Computed values

1. bare Ru(0001), Cl atom (bonded to Nb) of intact adsorbed NbCl5, coverage 0.99 per nm²: RPBE ΔSCF on r2SCAN+rVV10 geometries (remark: its lab check passed, but had no case like this; a charge-transfer final state, so the main line may lie higher) Cl 2p3/2 BE (vs. E$_F$, one-point calibration to experiment) 197.51 eV
2. bare Si(100) slab with p(2×2) dimer buckling, Cl atom (in BCl2; bonded to B; one of 2 alike) of reacted BCl3 (split into BCl2 (on Si) and Cl (on Si)), coverage 0.85 × 10¹⁴ cm⁻²: PBEsol ΔSCF on r2SCAN+rVV10 geometries (remark: its lab check passed, but had no case like this; other products may be lower) Cl 2p3/2 core ionization energy (relative to the vacuum level of the surface with no adsorbate, calibrated using one experimental peak) 204.93 eV
3. SiO$_2$ (amorphous, 4.1 surface OH per nm²), Cl atom (in ClSi; bonded to Si) of the adsorbed product of the step O-H* + (O)2SiCl2* → (O)3SiCl* + HCl (earlier: SiCl4 binds at O-H and loses Cl as HCl, then the grafted group loses Cl as HCl to another O-H), coverage 0.69 × 10¹⁴ cm⁻²: r2SCAN ΔSCF on r2SCAN+rVV10 geometries (remark: its lab check passed, but had no case like this; one small patch, and a learned potential made the glass; the surface is metastable, as it has a lower form; the product may have lower forms) Cl 2p3/2 core ionization energy (relative to the vacuum level of the surface with no adsorbate, calibrated using one experimental peak) 205.78 eV
4. hydroxylated α-Al$_2$O$_3$ (0001) facet with bridge-bonded OH at a surface concentration of 15.3/nm², Cl atom (bonded to Hf; accepting an H bond from O; one of 4 alike) of intact adsorbed HfCl4, coverage 0.73 × 10¹⁴ cm⁻²: HSE06 ΔSCF on r2SCAN+rVV10 geometries (remark: its lab check passed, but had no case like this) Cl 2p3/2 core ionization energy (relative to the vacuum level of the surface with no adsorbate, calibrated using one experimental peak) 202.09 eV
5. bare NiSi (010) substrate (Pnma axes, b < a, c), Cl atom (in Cl2Ge; bonded to Ge) of reacted GeCl4 (split into Cl3Ge (on Ni and Si) and Cl (on Si)), coverage 0.89 × 10¹⁴ cm⁻²: r2SCAN ΔSCF on r2SCAN+rVV10 geometries (remark: its lab check passed, but had no case like this; the thin slab distorts; the surface is metastable, as it has a lower form; other products may be lower; a charge-transfer final state, so the main line may lie higher) Cl 2p3/2 BE (vs. E$_F$, one-point calibration to experiment) 198.77 eV
6. uncovered (100) face of Si$_{0.5}$Ge$_{0.5}$, reconstructed into asymmetric dimers with primitive (2×2) periodicity, Cl atom (bonded to Si of the surface) of reacted SiHCl3 (split into Cl2HSi (on Ge) and Cl (on Si)), coverage 0.82 × 10¹⁴ cm⁻²: PBEsol ΔSCF on r2SCAN+rVV10 geometries (remark: its lab check passed, but had no case like this; one random arrangement of the alloy; other products may be lower) Cl 2p3/2 core ionization energy (relative to the vacuum level of the surface with no adsorbate, calibrated using one experimental peak) 203.85 eV
7. bare Ir(111), Cl atom (in Cl2Ti; bonded to Ti) of the adsorbed product of the step TiCl3* → TiCl2* + Cl* (earlier: TiCl4 dissociates at its bond to Cl), coverage 0.98 per nm²: r2SCAN ΔSCF on r2SCAN+rVV10 geometries (remark: its lab check passed, but had no case like this; the product may have lower forms) Cl 2p3/2 BE (vs. E$_F$, one-point calibration to experiment) 198.01 eV
8. hydroxylated monoclinic HfO$_2$($\bar{1}$11) surface (2.3 terminal OH/nm², 2.3 bridging OH/nm²), Cl atom (in Cl2HHfO; bonded to Hf) of the adsorbed product of the step O-HfCl3* + H2O → O-HfCl2(OH)* + HCl (earlier: HfCl4 binds at O-H and loses Cl as HCl), coverage 0.76 × 10¹⁴ cm⁻²: PBEsol ΔSCF on r2SCAN+rVV10 geometries (remark: its lab check passed, but had no case like this; the product may have lower forms) Cl 2p3/2 core ionization energy (relative to the vacuum level of the surface with no adsorbate, calibrated using one experimental peak) 203.89 eV
9. 0.5 ML O(3-fold hollow)/Mo(110)-(2×1), Cl atom (in Cl4Mo; bonded to Mo, and to Mo of the surface) of reacted MoCl5 (split into Cl4Mo (on Mo and O) and Cl (on Mo)), coverage 0.89 × 10¹⁴ cm⁻²: RPBE ΔSCF on r2SCAN+rVV10 geometries (remark: its lab check passed, but had no case like this; other products may be lower) Cl 2p3/2 BE (vs. E$_F$, one-point calibration to experiment) 198.70 eV
10. clean ($\bar{1}$11) face of ZrO$_2$ in the monoclinic phase, Cl atom (bonded to 2 Zr of the surface) of the adsorbed product of the step MoO2Cl2 → MoO2Cl* + Cl*, coverage 0.75 × 10¹⁴ cm⁻²: r2SCAN ΔSCF on r2SCAN+rVV10 geometries (remark: its lab check passed, but had no case like this; the product may have lower forms) Cl 2p3/2 core ionization energy (relative to the vacuum level of the surface with no adsorbate, calibrated using one experimental peak) 203.23 eV
11. pristine am-InGaZnO$_4$ surface, Cl atom (bonded to Zr, and to Zn of the surface) of intact adsorbed ZrCl4, coverage 0.86 × 10¹⁴ cm⁻²: HSE06 ΔSCF on r2SCAN+rVV10 geometries (remark: its lab check passed, but had no case like this; one small patch, and a learned potential made the glass) Cl 2p3/2 core ionization energy (relative to the vacuum level of the surface with no adsorbate, calibrated using one experimental peak) 205.03 eV
12. NH$_2$/NH-terminated β-Si$_3$N$_4$(0001) with 6.0 NH$_2$ nm⁻² and 6.0 NH nm⁻², Cl atom (in Cl3Zr; bonded to Zr) of the adsorbed product of the step N-H* + ZrCl4 → N-ZrCl3* + HCl, coverage 0.67 × 10¹⁴ cm⁻²: r2SCAN ΔSCF on r2SCAN+rVV10 geometries (remark: its lab check passed, but had no case like this; the product may have lower forms) Cl 2p3/2 core ionization energy (relative to the vacuum level of the surface with no adsorbate, calibrated using one experimental peak) 202.04 eV
13. clean W(110), Cl atom (in Cl2Mo; bonded to Mo, and to W of the surface; one of 2 alike) of reacted MoOCl4 (split into Cl2Mo (on W), O (on W) and 2 × Cl (on W)), coverage 0.88 × 10¹⁴ cm⁻²: RPBE ΔSCF on r2SCAN+rVV10 geometries (remark: its lab check passed, but had no case like this; other products may be lower) Cl 2p3/2 BE (vs. E$_F$, one-point calibration to experiment) 199.00 eV